Simulation summary

crystal, case, method, remark, piezoelectric modulus e33 [C/m2]
wurtzite AlN doped with 45.8% Sc on the cation sites, "stress-free, one quasi-random Al26Sc22N48 cell, single domain", r2SCAN+rVV10, functionals disagree widely, 3.36